Computed values

formula  system  method  remark  result
amorphous In-Zn-O with In:Zn = 1:3  O atom (bonded to 2 In and 2 Zn; to 3 In and 2 Zn without the defect; 3.99 Å from the defect) at interstitial H (charge +1; as a hydroxyl; nearest metals Zn at 2.4 Å, Zn at 2.4 Å, Zn at 2.4 Å, In at 2.5 Å and In at 2.7 Å)  LAK on r2SCAN geometries  such values missed their lab check; a learned potential made the glass; the sign means little, as η is near 1  electric quadrupole coupling constant C_Q of the O-17 nucleus 1.16 MHz
low-density non-crystalline InGaZnO₄ (mass density 5.24 g/cm³)  O atom (bonded to 1 Ga and 3 Zn; 2.88 Å from the defect) at interstitial H (charge -1; as H on metal; nearest metals Zn at 1.7 Å, Zn at 1.8 Å, Zn at 3.5 Å, Ga at 3.6 Å and In at 3.7 Å)  HSE06 on r2SCAN geometries  such values missed their lab check; a learned potential made the glass; usually not the lowest form at this charge; includes a lasting rearrangement of the glass  electric quadrupole coupling constant C_Q of the O-17 nucleus 3.47 MHz
amorphous In-Ga-Zn-O (In:Ga:Zn = 1:3:2)  O atom (bonded to 1 In, 1 Ga and 1 Zn; 3.19 Å from the defect) at an O vacancy holding one H (charge +1; as H on metal; the missing O was bonded to 2 In, 1 Ga and 1 Zn; nearest metals In at 2.1 Å, In at 2.2 Å, Ga at 2.2 Å, Zn at 2.6 Å and Zn at 3.6 Å)  HSE06 on r2SCAN geometries  such values missed their lab check; a learned potential made the glass  electric quadrupole coupling constant C_Q of the O-17 nucleus 5.02 MHz
amorphous In-Ga-Zn-O (In:Ga:Zn = 4:2:3)  O atom (bonded to 1 Ga and 3 Zn at 1.93 to 2.09 Å), pristine structure from quench run 1  r2SCAN with semicore states  such values missed their lab check; a learned potential made the glass  electric quadrupole coupling constant C_Q of the O-17 nucleus 4.33 MHz
amorphous In-Ga-Zn-O (In:Ga:Zn = 4:1:1)  O atom (bonded to 3 In; 3.14 Å from the defect) at an O vacancy holding two H (charge +2; as one H on metal and a hydroxyl; the missing O was bonded to 3 In and 1 Ga; nearest metals In at 2.2 Å, In at 2.2 Å, In at 2.3 Å, Ga at 2.4 Å and In at 3.1 Å)  LAK on r2SCAN geometries  such values missed their lab check; a learned potential made the glass  electric quadrupole coupling constant C_Q of the O-17 nucleus 5.02 MHz
amorphous Ga₂O₃  O atom (bonded to 3 Ga at 1.85 to 2.16 Å), pristine structure from quench run 1  LAK on r2SCAN geometries  such values missed their lab check; a learned potential made the glass  electric quadrupole coupling constant C_Q of the O-17 nucleus -4.53 MHz
amorphous In-Ga-Zn oxide (In:Ga:Zn = 2:1:1)  O atom (bonded to 1 In and 2 Ga; 3.96 Å from the defect) at interstitial H (charge -1; as H on metal; nearest metals Ga at 1.5 Å, In at 2.3 Å, In at 2.9 Å, In at 3.1 Å and In at 3.3 Å)  HSE06 on r2SCAN geometries  such values missed their lab check; a learned potential made the glass; usually not the lowest form at this charge; includes a lasting rearrangement of the glass  electric quadrupole coupling constant C_Q of the O-17 nucleus 4.32 MHz
amorphous In-Ga-Zn-O (In:Ga:Zn = 3:1:1)  O atom (bonded to 4 In; 3.75 Å from the defect) at an O vacancy (charge 0; the missing O was bonded to 2 In and 1 Zn; nearest metals In at 2.0 Å, Zn at 2.1 Å, In at 2.6 Å, In at 2.7 Å and Ga at 3.4 Å)  LAK on r2SCAN geometries  such values missed their lab check; a learned potential made the glass; it may ionize in a larger cell  electric quadrupole coupling constant C_Q of the O-17 nucleus -2.54 MHz
amorphous In-Ga-O with In:Ga = 2:1  O atom (bonded to 3 In at 2.05 to 2.14 Å), pristine structure from quench run 2  HSE06 on r2SCAN geometries  such values missed their lab check; a learned potential made the glass  electric quadrupole coupling constant C_Q of the O-17 nucleus 2.43 MHz
amorphous In-Zn-O with In:Zn = 1:1  O atom (bonded to 2 In and 2 Zn; 2.94 Å from the defect) at interstitial H (charge -1; as a hydroxyl; nearest metals Zn at 2.4 Å, Zn at 2.4 Å, Zn at 2.5 Å, In at 2.7 Å and In at 3.0 Å)  HSE06 on r2SCAN geometries  such values missed their lab check; a learned potential made the glass; it may ionize in a larger cell; metals trap two of the electrons, and in HSE06 such forms are almost never as stable as charge +1  electric quadrupole coupling constant C_Q of the O-17 nucleus 3.68 MHz
amorphous In2O3  O atom (bonded to 4 In at 2.20 to 2.30 Å), defect-free, quenched sample 3  r2SCAN with semicore states  such values missed their lab check; a learned potential made the glass  electric quadrupole coupling constant C_Q of the O-17 nucleus 3.48 MHz
amorphous In-Ga oxide (In:Ga = 3:1)  O atom (bonded to 3 In and 1 Ga at 1.86 to 2.30 Å), defect-free, quenched sample 4  LAK on r2SCAN geometries  such values missed their lab check; a learned potential made the glass  electric quadrupole coupling constant C_Q of the O-17 nucleus -2.24 MHz
amorphous In-Zn-O with In:Zn = 1:2  O atom (bonded to 2 In and 1 Zn at 1.92 to 2.08 Å), pristine structure from quench run 2  HSE06 on r2SCAN geometries  such values missed their lab check; a learned potential made the glass  electric quadrupole coupling constant C_Q of the O-17 nucleus 4.07 MHz
amorphous In-Ga-Zn-O (In:Ga:Zn = 10:1:1)  O atom (bonded to 3 In and 1 Zn; 3.09 Å from the defect) at interstitial H (charge -1; as a hydroxyl; nearest metals In at 2.6 Å, Ga at 2.7 Å, In at 2.7 Å, In at 2.7 Å and In at 2.8 Å)  HSE06 on r2SCAN geometries  such values missed their lab check; a learned potential made the glass; it may ionize in a larger cell; metals trap two of the electrons, and in HSE06 such forms are almost never as stable as charge +1  electric quadrupole coupling constant C_Q of the O-17 nucleus 4.86 MHz
amorphous In-Zn-O with In:Zn = 1:5  O atom (bonded to 1 In and 3 Zn; 3.00 Å from the defect) at an O vacancy holding one H (charge -1; as H on metal; the missing O was bonded to 4 Zn; nearest metals Zn at 1.8 Å, Zn at 1.9 Å, Zn at 2.4 Å, Zn at 2.6 Å and Zn at 3.2 Å)  r2SCAN meta-GGA  such values missed their lab check; a learned potential made the glass; it may ionize in a larger cell; metals trap two of the electrons, and in HSE06 such forms are almost never as stable as charge +1  electric quadrupole coupling constant C_Q of the O-17 nucleus -1.08 MHz; asymmetry η_Q of the quadrupole coupling tensor 0.82
amorphous In-Ga-Zn-O (In:Ga:Zn = 1:3:6)  O atom (neighbours Ga at 1.92 Å (which has 4 O), Zn at 1.99 Å (4 O), Zn at 2.01 Å (4 O), Zn at 2.07 Å (4 O); 2.55 Å from the defect) at an O vacancy (charge +2; the missing O was bonded to 4 Zn; nearest metals Zn at 2.2 Å, Zn at 2.3 Å, Zn at 2.5 Å, Zn at 2.6 Å and Zn at 2.7 Å)  HSE06 on r2SCAN geometries  such values missed their lab check; a learned potential made the glass  electric quadrupole coupling constant C_Q of the O-17 nucleus 2.80 MHz; asymmetry η_Q of the quadrupole coupling tensor 0.35
amorphous In-Ga-O with In:Ga = 1:1  O atom (bonded to 2 In and 1 Ga; 3.19 Å from the defect) at interstitial H (charge -1; as H on metal; nearest metals Ga at 1.7 Å, In at 2.0 Å, Ga at 3.3 Å, In at 3.3 Å and In at 3.4 Å)  HSE06 on r2SCAN geometries  such values missed their lab check; a learned potential made the glass; usually not the lowest form at this charge  electric quadrupole coupling constant C_Q of the O-17 nucleus 4.77 MHz
amorphous Ga-Zn-O with Ga:Zn = 1:2  O atom (bonded to 1 Ga and 3 Zn at 1.88 to 2.18 Å), pristine structure from quench run 1  HSE06 on r2SCAN geometries  such values missed their lab check; a learned potential made the glass  electric quadrupole coupling constant C_Q of the O-17 nucleus -2.46 MHz
amorphous In-Ga-Zn oxide (In:Ga:Zn = 3:1:2)  O atom (bonded to 3 In and 1 Zn at 2.01 to 2.33 Å), defect-free, quenched sample 1  r2SCAN with semicore states  such values missed their lab check; a learned potential made the glass  electric quadrupole coupling constant C_Q of the O-17 nucleus 3.88 MHz
amorphous Ga-Zn-O with Ga:Zn = 1:1  O atom (bonded to 1 Ga and 3 Zn; to 4 Zn without the defect; 3.63 Å from the defect) at an O vacancy holding one H (charge +1; as H on metal; the missing O was bonded to 1 Ga and 3 Zn; nearest metals Zn at 1.7 Å, Zn at 1.8 Å, Zn at 2.6 Å, Ga at 3.2 Å and Ga at 3.2 Å)  HSE06 on r2SCAN geometries  such values missed their lab check; a learned potential made the glass; includes a lasting rearrangement of the glass  electric quadrupole coupling constant C_Q of the O-17 nucleus 1.18 MHz
amorphous In-Ga-Zn-O (In:Ga:Zn = 5:1:6)  O atom (bonded to 2 In, 1 Ga and 1 Zn; 2.55 Å from the defect) at an O vacancy (charge +2; the missing O was bonded to 3 In and 1 Zn; nearest metals In at 2.4 Å, In at 2.5 Å, Zn at 2.7 Å, In at 2.9 Å and Zn at 3.1 Å)  LAK on r2SCAN geometries  such values missed their lab check; a learned potential made the glass  electric quadrupole coupling constant C_Q of the O-17 nucleus -2.29 MHz
amorphous In-Ga-Zn-O (In:Ga:Zn = 5:1:3)  O atom (bonded to 4 In at 2.12 to 2.19 Å), pristine structure from quench run 4  LAK on r2SCAN geometries  such values missed their lab check; a learned potential made the glass  electric quadrupole coupling constant C_Q of the O-17 nucleus 2.48 MHz
amorphous In-Ga-Zn-O (In:Ga:Zn = 1:2:1)  O atom (bonded to 2 In and 1 Ga; 2.60 Å from the defect) at an O vacancy holding one H (charge -1; as H on metal; the missing O was bonded to 1 In, 2 Ga and 1 Zn; nearest metals Ga at 1.6 Å, In at 1.8 Å, Ga at 2.1 Å, Zn at 2.6 Å and Zn at 3.6 Å)  LAK on r2SCAN geometries  such values missed their lab check; a learned potential made the glass; metals trap two of the electrons, and in HSE06 such forms are almost never as stable as charge +1  electric quadrupole coupling constant C_Q of the O-17 nucleus 4.86 MHz
amorphous In-Ga-O with In:Ga = 1:2  O atom (bonded to 2 In and 2 Ga at 1.86 to 2.56 Å), pristine structure from quench run 1  r2SCAN with semicore states  such values missed their lab check; a learned potential made the glass  electric quadrupole coupling constant C_Q of the O-17 nucleus 3.68 MHz